{"formula": "orthorhombic potassium lead tribromide (KPbBr3)", "sg": "#63", "xc": "HSE06", "calculated Eg (direct) [eV]": 3.70, "calculated SOC-corrected band gap [eV]": 2.84, "calculated minimum direct band gap with spin-orbit coupling [eV]": 2.92}